Within rev-vdW-DF2, isolated Mo atom on defective free-standing ML 1H-TaS₂ (one V_S, upper S sublayer) (adsorption from the upper side, relaxed) (remark: the same calculation in r2SCAN+rVV10 missed its lab check) is found to have a height above the sheet's mid-plane of 1.88 Å. Within r2SCAN+rVV10, isolated Hf atom on defective free-standing ML 1T-PtS₂ (one V_S, upper S sublayer) (at the lowest-energy site) (remark: a lower state that displaces an atom of the sheet isn't counted; a site away from the opening is lower) is found to have a height above the sheet's mid-plane of 0.26 Å, a Bader charge of Hf of 2.09 e, a Hirshfeld moment of Hf of 0.00 μB, a net spin moment of 0 μB, a shortest Hf-Pt distance of 2.43 Å and a shortest Hf-S distance of 2.52 Å. a single Cu atom on a free-standing 1H-MoS₂ sheet one layer thick, with one S vacancy on its upper face, stretched 2% biaxially (adsorption from the upper side, relaxed) was studied in r2SCAN+rVV10 (remark: this method missed its lab check), where its height above the sheet's mid-plane equals 1.74 Å. Within r2SCAN+rVV10, one Y atom on free-standing monolayer 1H-WS2 with two neighbouring S vacancies in the upper face (where it lands from above) (remark: this method missed its lab check) is found to have a height above the sheet's mid-plane of 2.32 Å. Within r2SCAN+rVV10, one Mg atom on free-standing monolayer h-BN with a single N vacancy (where it lands from above) (remark: this method missed its lab check) is found to have a height above the sheet's mid-plane of 2.61 Å. Within r2SCAN+rVV10, isolated Na atom on defective free-standing ML 1T-HfS₂ (one V_S, upper S sublayer) (adsorption from the upper side, relaxed) (remark: this method missed its lab check) is found to have a height above the sheet's mid-plane of 2.75 Å. Within r2SCAN+rVV10, Cs adatom on a free-standing 1H-MoS₂ monolayer with a nearest-neighbour S divacancy in the top layer (activated state for permeation through the membrane) is found to have a height above the sheet's mid-plane of -0.90 Å, a Bader charge of Cs of 0.60 e, a Hirshfeld moment of Cs of 0.05 μB, a net spin moment of 1 μB, a shortest Cs-Mo distance of 2.64 Å and a shortest Cs-S distance of 2.66 Å. isolated Mn atom on defective free-standing ML 1T-SnS₂ (one V_S, upper S sublayer) (activated state for permeation through the membrane) was studied in r2SCAN+rVV10, where its height above the sheet's mid-plane equals -0.52 Å, its Bader charge of Mn equals 1.05 e, its Hirshfeld moment of Mn equals 3.18 μB, its net spin moment equals 3 μB, its shortest Mn-S distance equals 2.27 Å and its shortest Mn-Sn distance equals 2.62 Å. Within r2SCAN+rVV10, Sn single atom + 21.8° 5/7 tilt GB (B-B bonds) in free-standing h-BN monolayer (initial adsorption site, atom arriving from below) (remark: this method missed its lab check) is found to have a height above the sheet's mid-plane of -2.57 Å. Within r2SCAN+rVV10, single Cu atom on free-standing monolayer 1H-WS₂ with a V_WS3 vacancy complex (one W and three neighbouring S, cut from the upper face) (adsorption from the upper side, relaxed) (remark: this method missed its lab check) is found to have a height above the sheet's mid-plane of -0.20 Å. Within r2SCAN+rVV10, isolated Ni atom on free-standing monolayer octahedral (1T) PtSe₂ with one Pt site vacant (activated state for permeation through the membrane) is found to have a height above the sheet's mid-plane of -1.21 Å, a Bader charge of Ni of 0.48 e, a Hirshfeld moment of Ni of 0.94 μB, a net spin moment of 0 μB, a shortest Ni-Se distance of 2.21 Å and a shortest Ni-Pt distance of 2.69 Å. single Rh atom on suspended h-BN monolayer containing one Stone-Wales (5-7-7-5) defect (activated state for permeation through the membrane) was studied in r2SCAN+rVV10 (remark: the atom heals the defect), where its height above the sheet's mid-plane equals 2.22 Å, its Bader charge of Rh equals 0.21 e, its Hirshfeld moment of Rh equals 0.84 μB, its net spin moment equals 1 μB, its shortest Rh-N distance equals 1.92 Å and its deformation energy of the sheet equals 0.76 eV. Within r2SCAN+rVV10, one W atom on free-standing monolayer 1T-PtSe2 with one Se vacancy in the upper face (at its deepest site) (remark: a lower state that displaces an atom of the sheet isn't counted) is found to have a height above the sheet's mid-plane of 0.08 Å, a Bader charge of W of 1.43 e, a Hirshfeld moment of W of 0.00 μB, a net spin moment of 0 μB, a shortest W-Pt distance of 2.34 Å and a shortest W-Se distance of 2.52 Å. Within r2SCAN+rVV10, isolated Sr atom on defective free-standing ML 1T-SnS₂ (one V_S, upper S sublayer) (activated state for permeation through the membrane) (remark: the highest hop lies on one face, not in the crossing) is found to have a height above the sheet's mid-plane of -3.41 Å, a Bader charge of Sr of 1.57 e, a Hirshfeld moment of Sr of 0.00 μB, a net spin moment of 0 μB, a shortest Sr-S distance of 2.73 Å and a deformation energy of the sheet of 3.23 eV. one Co atom on free-standing monolayer 1T-PtS2 with one S vacancy in the upper face (where it lands from above) was studied in r2SCAN+rVV10 (remark: this method missed its lab check), where its height above the sheet's mid-plane equals 1.26 Å. one Nb atom on free-standing monolayer 1H-TaS2 with one S vacancy in the upper face (where it lands from above) was studied in rev-vdW-DF2 (remark: the same calculation in r2SCAN+rVV10 missed its lab check), where its height above the sheet's mid-plane equals 2.04 Å. isolated Cr atom on defective free-standing ML 1T-HfS₂ (one V_S, upper S sublayer) (activated state for permeation through the membrane) was studied in r2SCAN+rVV10, where its height above the sheet's mid-plane equals 0.10 Å, its Bader charge of Cr equals 0.42 e, its shortest Cr-S distance equals 2.46 Å, its shortest Cr-Hf distance equals 2.62 Å and its deformation energy of the sheet equals 0.66 eV. isolated Cr atom on free-standing monolayer octahedral (1T) PtSe₂ with one Pt site vacant (adsorption from the upper side, relaxed) was studied in r2SCAN+rVV10 (remark: this method missed its lab check; the atom pulls one of the sheet's from its place), where its height above the sheet's mid-plane equals 0.13 Å. one Pt atom on free-standing monolayer 1H-MoSe2 with one Se vacancy in the upper face (where it lands from below) was studied in r2SCAN+rVV10 (remark: this method missed its lab check), where its height above the sheet's mid-plane equals -2.78 Å. isolated Cu atom on defective free-standing ML 1H-TaS₂ (one V_S, upper S sublayer) (adsorption from the upper side, relaxed) was studied in rev-vdW-DF2 (remark: the same calculation in r2SCAN+rVV10 missed its lab check), where its height above the sheet's mid-plane equals 1.71 Å. lone nickel adatom on suspended monolayer 1H-WSe₂ with one oxygen dopant replacing an Se atom of the upper face (activated state for permeation through the membrane) was studied in r2SCAN+rVV10, where its height above the sheet's mid-plane equals 0.00 Å, its Bader charge of Ni equals 0.04 e, its Hirshfeld moment of Ni equals 0.00 μB, its net spin moment equals 0 μB, its shortest Ni-W distance equals 2.23 Å and its shortest Ni-Se distance equals 2.48 Å. single Ga atom on free-standing monolayer 1H-WS₂ with a V_WS3 vacancy complex (one W and three neighbouring S, cut from the upper face) (activated state for permeation through the membrane) was studied in r2SCAN+rVV10, where its height above the sheet's mid-plane equals 1.45 Å, its Bader charge of Ga equals 0.44 e, its Hirshfeld moment of Ga equals 0.36 μB, its net spin moment equals 1 μB, its shortest Ga-W distance equals 2.74 Å and its deformation energy of the sheet equals 0.22 eV. Within r2SCAN+rVV10, single Cr atom on free-standing monolayer 1H-WS₂ with a V_WS3 vacancy complex (one W and three neighbouring S, cut from the upper face) (activated state for permeation through the membrane) is found to have a height above the sheet's mid-plane of -0.18 Å, a Bader charge of Cr of 0.96 e, a Hirshfeld moment of Cr of 2.86 μB, a net spin moment of 2 μB, a shortest Cr-S distance of 2.26 Å and a shortest Cr-W distance of 2.91 Å. one Ru atom on free-standing monolayer 1T-HfS2 with one S vacancy in the upper face (at the transition state for passing through) was studied in r2SCAN+rVV10, where its height above the sheet's mid-plane equals 0.01 Å, its Bader charge of Ru equals -0.44 e, its Hirshfeld moment of Ru equals 0.02 μB, its net spin moment equals 0 μB, its shortest Ru-S distance equals 2.42 Å and its shortest Ru-Hf distance equals 2.46 Å. isolated Bi atom on defective free-standing ML 1H-MoSe₂ (one V_Se, upper Se sublayer) (activated state for permeation through the membrane) was studied in r2SCAN+rVV10 (remark: the saddle is unconfirmed), where its height above the sheet's mid-plane equals -1.72 Å, its Bader charge of Bi equals 0.45 e, its Hirshfeld moment of Bi equals 0.03 μB, its net spin moment equals 1 μB, its shortest Bi-Se distance equals 2.55 Å and its shortest Bi-Mo distance equals 2.77 Å. Within r2SCAN+rVV10, isolated Ir atom on defective free-standing ML 1H-MoTe₂ (one V_Te, upper Te sublayer) (initial adsorption site, atom arriving from below) (remark: this method missed its lab check) is found to have a height above the sheet's mid-plane of -2.77 Å. one Na atom on free-standing monolayer 1H-WSe2 with two neighbouring Se vacancies in the upper face (where it lands from below) was studied in r2SCAN+rVV10 (remark: this method missed its lab check), where its height above the sheet's mid-plane equals -3.80 Å. Li single atom + 21.8° 5/7 tilt GB (B-B bonds) in free-standing h-BN monolayer (initial adsorption site, atom arriving from below) was studied in r2SCAN+rVV10 (remark: this method missed its lab check), where its height above the sheet's mid-plane equals -1.44 Å. lone gold adatom on suspended monolayer 1H-MoTe₂ with one oxygen dopant replacing an Te atom of the upper face (initial adsorption site, atom arriving from below) was studied in r2SCAN+rVV10 (remark: this method missed its lab check), where its height above the sheet's mid-plane equals -3.77 Å. Li adatom on a free-standing 1H-WS₂ monolayer with a nearest-neighbour S divacancy in the top layer (initial adsorption site, atom arriving from below) was studied in r2SCAN+rVV10 (remark: this method missed its lab check), where its height above the sheet's mid-plane equals -3.07 Å. one In atom on free-standing monolayer 1H-WSe2 with one Se vacancy in the upper face (where it lands from below) was studied in r2SCAN+rVV10 (remark: this method missed its lab check), where its height above the sheet's mid-plane equals -3.90 Å. Au adatom on a free-standing 1H-WSe₂ monolayer with a nearest-neighbour Se divacancy in the top layer (adsorption from the upper side, relaxed) was studied in r2SCAN+rVV10 (remark: this method missed its lab check), where its height above the sheet's mid-plane equals 1.83 Å.